{"formula": "Ta6NbRh", "sg": "Amm2, No. 38", "xc": "DFT (r2SCAN)", "⟨ε_2^inter⟩ (800–2500 nm)": 41}
{"formula": "Ca2Au7Zn2", "sg": "C2/m, No. 12", "xc": "DFT (r2SCAN)", "⟨ε_2^inter⟩ (800–2500 nm)": 42}
{"formula": "LaHfNi4Al2", "sg": "P-6m2, No. 187", "xc": "DFT (r2SCAN)", "⟨ε_2^inter⟩ (800–2500 nm)": 31}
{"formula": "Au4AlP10", "sg": "R3m, No. 160", "xc": "DFT (r2SCAN)", "⟨ε_2^inter⟩ (800–2500 nm)": 5.8}
{"formula": "YCo2Ga2B", "sg": "P4/mmm, No. 123", "xc": "DFT (r2SCAN)", "⟨ε_2^inter⟩ (800–2500 nm)": 27}
{"formula": "Zr3Te", "sg": "P4/mmm, No. 123", "xc": "DFT (r2SCAN)", "⟨ε_2^inter⟩ (800–2500 nm)": 32}
{"formula": "Sc4AsPTe2", "sg": "P2/m, No. 10", "xc": "DFT (r2SCAN)", "⟨ε_2^inter⟩ (800–2500 nm)": 4.4}
{"formula": "La2Ru2Ga2C", "sg": "C2/m", "xc": "DFT (r2SCAN)", "⟨ε_2^inter⟩ (800–2500 nm)": 23}
{"formula": "La2ScIr4As3", "sg": "P-4m2, No. 115", "xc": "DFT (r2SCAN)", "⟨ε_2^inter⟩ (800–2500 nm)": 22}
{"formula": "Hf3RuN", "sg": "Cmcm, No. 63", "xc": "DFT (r2SCAN)", "⟨ε_2^inter⟩ (800–2500 nm)": 34}
{"formula": "Y3Al3Sn2", "sg": "Cmcm, No. 63", "xc": "DFT (r2SCAN)", "⟨ε_2^inter⟩ (800–2500 nm)": 36}
{"formula": "Ti2CoGa2", "sg": "I41/amd", "xc": "DFT (r2SCAN)", "⟨ε_2^inter⟩ (800–2500 nm)": 23}